| Formula | Space group | Case | Theory | Remark | Result |
|---|---|---|---|---|---|
| monoclinic HfO2 | P21/c | Ba on Hf's site next to C on O's site, charge +1, spin 1/2, on the O site with 3 Hf at a mean 2.08 Å, about C1 symmetry, nucleus: Hf with 7 O at 2.03 to 2.24 Å and 1 C at 2.46 Å, 2.46 Å from the atom with the most spin | r2SCAN on HSE06 geometries | this charge is never the stable one | Voronoi spin population of the atom 0.043 electrons |
| zinc blende gallium phosphide | F$\bar{4}$3m | osmium on the gallium site, charge 0, spin 1/2, about C3v symmetry, nucleus: Os with 4 P at 2.27 to 2.30 Å, part of the defect and with the most spin | HSE06 | - | Voronoi spin population of the atom 0.477 electrons; s-projected spin magnetization within the atom's PAW sphere 0.023 electrons; l = 1 component of the spin population in the atom's PAW sphere 0.015 electrons; d contribution to the site's PAW-sphere spin magnetisation 0.345 electrons; atomic f spin population ρ$_f$ (PAW sphere) -0.002 electrons |
| monoclinic zirconia | - | complex of germanium on the zirconium site and yttrium on the zirconium site, charge 0, spin 1/2, about C1 symmetry, nucleus: Y with 7 O at 2.16 to 2.59 Å, part of the defect, 4.55 Å from the atom with the most spin | HSE06 | a lower, rearranged state exists | Voronoi spin population of the atom 0.005 electrons; s-projected spin magnetization within the atom's PAW sphere 0.001 electrons; l = 1 component of the spin population in the atom's PAW sphere 0.005 electrons; d contribution to the site's PAW-sphere spin magnetisation 0.002 electrons; atomic f spin population ρ$_f$ (PAW sphere) 0.001 electrons |
| diamond-cubic germanium | Fd$\bar{3}$m | substitutional vanadium, at the measured lattice, charge -1, spin 1, about Td symmetry, nucleus: Ge with 4 Ge at 2.45 Å, 8.0 Å from the atom with the most spin, mean of 12 alike | DD-PBE0 on HSE06 geometries | - | Voronoi spin population of the atom -0.002 electrons |
| 4H-silicon carbide | - | iridium on the silicon site, 4H polytype, charge 0, spin 1/2, on the hexagonal site of Si, about Cs symmetry, nucleus: Si with 4 C at 1.88 to 1.90 Å, 3.1 Å from the atom with the most spin, mean of 2 alike | DD-PBE0 on HSE06 geometries | - | Voronoi spin population of the atom 0.007 electrons |
| wurtzite gallium nitride | - | complex of arsenic on the nitrogen site and manganese on the gallium site, charge 0, spin 2, about C3v symmetry, nucleus: Mn with 3 N at 1.99 to 2.00 Å and 1 As at 2.31 Å, part of the defect and with the most spin | DD-PBE0 on HSE06 geometries | - | Voronoi spin population of the atom 3.877 electrons |
| cubic yttrium oxide | Ia$\bar{3}$ | complex of germanium on the yttrium site and nitrogen on the oxygen site, charge -1, spin 1/2, on the Y site with 6 O at a mean 2.28 Å, about C1 symmetry, nucleus: Y with 5 O at 2.24 to 2.35 Å and 1 N at 2.30 Å, 3.64 Å from the atom with the most spin | PBEsol on HSE06 geometries | this charge is never the stable one | Voronoi spin population of the atom 0.020 electrons |
| alpha-quartz silica | P3$_2$21 | complex of hafnium on the silicon site and zirconium on the silicon site, charge +1, spin 1/2, about C1 symmetry, nucleus: Si with 4 O at 1.60 to 1.62 Å, 3.28 Å from the atom with the most spin | HSE06 | - | Voronoi spin population of the atom 0.000 electrons |
| cubic indium phosphide | F$\bar{4}$3m | complex of nitrogen on the phosphorus site and oxygen on the phosphorus site, charge 0, spin 1/2, about Cs symmetry, nucleus: P with 4 In at 2.55 to 2.63 Å, 2.63 Å from the atom with the most spin, mean of 2 alike | PBEsol on HSE06 geometries | - | Voronoi spin population of the atom 0.063 electrons |
| ordered Hf$_{0.5}$Zr$_{0.5}$O$_2$ | Pc | complex of silicon on the hafnium site and tantalum on the hafnium site, polar orthorhombic phase, Hf and Zr in alternate (001) planes, charge 0, spin 1/2, about C1 symmetry, nucleus: Si with 4 O at 1.64 to 1.69 Å, part of the defect, 4.16 Å from the atom with the most spin | PBEsol on HSE06 geometries | this charge is never the stable one | Voronoi spin population of the atom 0.000 electrons |
| diamond cubic silicon | Fd$\bar{3}$m | complex of substitutional gold and substitutional selenium, charge 0, spin 1/2, about Cs symmetry, nucleus: Si with 4 Si at 2.36 to 2.37 Å, 5.9 Å from the atom with the most spin, mean of 2 alike | r2SCAN on HSE06 geometries | sensitive to the k-mesh | Voronoi spin population of the atom 0.037 electrons |
| β-silicon nitride | - | complex of hafnium on the silicon site and oxygen on the nitrogen site, charge 0, spin 1/2, on the N site with 3 Si at a mean 1.73 Å, about Cs symmetry, nucleus: Si with 1 O at 1.70 Å and 3 N at 1.70 to 1.75 Å, 2.96 Å from the atom with the most spin | PBEsol on HSE06 geometries | this charge is never the stable one | Voronoi spin population of the atom 0.021 electrons |
| zinc-blende SiGe | F-43m | Pt on Si's site, an ordered alloy, charge +1, spin 1/2, about C3v symmetry, nucleus: Pt with 4 Ge at 2.42 to 2.43 Å, part of the defect and with the most spin | PBEsol on HSE06 geometries | sensitive to the k-mesh | Voronoi spin population of the atom 0.180 electrons |
| zirconium silicate (ZrSiO$_4$) | I4$_1$/amd | complex of phosphorus on the silicon site and a silicon vacancy, charge 0, spin 1/2, about Cs symmetry, nucleus: P with 4 O at 1.53 to 1.55 Å, part of the defect, 3.4 Å from the atom with the most spin | PBEsol on HSE06 geometries | - | Voronoi spin population of the atom 0.000 electrons |
| α-quartz GeO2 | P3121 | Hf on Ge's site, charge +1, spin 1/2, about C1 symmetry, nucleus: Ge with 4 O at 1.72 to 1.74 Å, 4.33 Å from the atom with the most spin | r2SCAN on HSE06 geometries | - | Voronoi spin population of the atom -0.001 electrons |
| rutile tin dioxide | P4$_2$/mnm | complex of gallium on the tin site and niobium on the tin site, charge +1, spin 1/2, about Cs symmetry, nucleus: Sn with 6 O at 2.05 to 2.09 Å, 4.72 Å from the atom with the most spin, mean of 2 alike | r2SCAN on HSE06 geometries | - | Voronoi spin population of the atom 0.000 electrons |